Simulation summary

- AlIn3Sc3N7 in No. 160, Ti_Sc defect (site 1 of 3), 1-in-9 replacement: HSE06 hybrid DFT (remark: doubtful: it includes the strain energy of another functional's geometry) substitution energy 1.2 eV
- ZnK2Si2O6 in No. 20, P_O defect (site 4 of 4), 1-in-24 replacement: GGA-PBEsol substitution energy 5.7 eV
- RuAl2 in Fddd, Fe substituting for Ru, 1 in 16: vdW-DF-cx (remark: doubtful: it includes the strain energy of another functional's geometry) substitution energy 1.1 eV
- AlIr2NbCa in No. 119, Sn_Al defect, 1-in-5 replacement: GGA-PBEsol substitution energy 0.9 eV
- Hf3ZrS2Se6 in P3m1, N substituting for S (site 1 of 2), 1 in 8: DFT-LDA (remark: doubtful: it includes the strain energy of another functional's geometry) substitution energy 0.8 eV
- Ti6PdAu in Pm-3, Pt substituting for Pd, 1 in 4: DFT-LDA (remark: doubtful: it includes the strain energy of another functional's geometry) substitution energy -1.3 eV
- Sn2Pt3S2Se8 in P3m1, Te substituting for S (next to 3 Pt), 1 in 6: PET-OMat-S (machine-learned potential) (remark: doubtful: it includes the strain energy of another functional's geometry) substitution energy -0.2 eV
- Cd4AsSe2I in No. 121, Sb_Se defect, 1-in-8 replacement: DFT-LDA (remark: doubtful: it includes the strain energy of another functional's geometry) substitution energy 2.0 eV